Computed values

orthorhombic InLaO3, O self-interstitial (O_{i}); r2SCAN meta-GGA; binding energy of one added O atom: -1.27 eV; volume that one added O atom takes up: 10.2 Å³; change of the cell's net moment with one O atom added: 0.00 μB
tetragonal Sr2Cs3H7 [I4/mmm]; r2SCAN+U ΔSCF, scaled to measurement; estimated energy of Ce³⁺'s lowest 4f-5d absorption: 2.38 eV